DFT results

## MoO3 (molybdic anhydride) (Pm)
derived from perturbation theory for the dielectric response (r²SCAN) results
largest principal refractive index: 2.44
maximum principal-axis Born charge Z* for Mo: 9.49 e

## RhVO4 (I41md)
derived from perturbation theory for the dielectric response (r²SCAN) results
largest principal refractive index: 4.11
maximum principal-axis Born charge Z* for V: 8.47 e

## K1 Pb2 Sb1 Te4 (P6_3/mmc)
derived from perturbation theory for the dielectric response (r²SCAN) results
largest principal refractive index: 4.38
mean Born effective charge Z* of antimony: 6.64 e

## HfS2 (hafnium(IV) sulfide) (Pnma)
derived from perturbation theory for the dielectric response (r²SCAN) results
largest principal refractive index: 3.05
maximum principal-axis Born charge Z* for Hf: 6.76 e